## CuAu-ordered GaAs0.5P0.5 (112) surface, against: water
band alignment in DD-RSH-CAM (as a correction to r²SCAN) results
conduction-band margin for HER at pH 7 from DD-RSH-CAM: 0.45 eV
energy of the water oxidation level at pH 7 relative to the DD-RSH-CAM valence band maximum: 0.24 eV
min(HER margin, OER margin) at pH = 7 with the DD-RSH-CAM functional: 0.24 eV